First-principles data

- orthorhombic ScInMnSe3 in Cmcm: DFT (r2SCAN) (remark: not the ground state) density of states N(E) averaged over approximately E_F ± 0.4 eV 0.053 states/eV per atom, spin polarization ratio near the Fermi energy -53.73 %, maximum atom-resolved spin moment 4.281 μB
- β1-Cu3Al, Pd dopant on an Al site, 1 of 8 replaced: r2SCAN+rVV10 density of states N(E) averaged over approximately E_F ± 0.4 eV 0.259 states/eV per atom
- tetragonal ordered Y4Ge2.5Sn0.5 in I-4: hybrid DFT (HSE06) density of states N(E) averaged over approximately E_F ± 0.4 eV 0.337 states/eV per atom
- hexagonal Nb2WMoSe8 in P-6m2, neutral W-on-Nb antisite, 36-atom simulation cell: GFN1-xTB (tight binding) density of states N(E) averaged over approximately E_F ± 0.4 eV 0.534 states/eV per atom
- monoclinic W3GaAl3Ge2 in C2, Zn dopant on an Al site (next to 3 Ga, 2 Ge and 5 W), 1 of 9 replaced: hybrid DFT (HSE06) density of states N(E) averaged over approximately E_F ± 0.4 eV 0.222 states/eV per atom
- 2H-NbSe2 in P63/mmc: HSE06+D3(BJ) density of states N(E) averaged over approximately E_F ± 0.4 eV 0.605 states/eV per atom
- GeSi13C2 in Cm, neutral C-on-Si antisite (site 6 of 10), 32-atom cell: HSE12s density of states N(E) averaged over approximately E_F ± 0.4 eV 0.049 states/eV per atom
- orthorhombic Rh3Ni in Pmmm, neutral Rh-on-Ni antisite, 32-atom simulation cell: DFT (PBEsol) density of states N(E) averaged over approximately E_F ± 0.4 eV 1.517 states/eV per atom